Na4Be4AsP3 in No. 187 was studied in r²SCAN, where its ΔHf equals -0.57 eV per atom.
Within r²SCAN, MgPtSi in No. 62 is found to have a ΔHf of -0.67 eV per atom.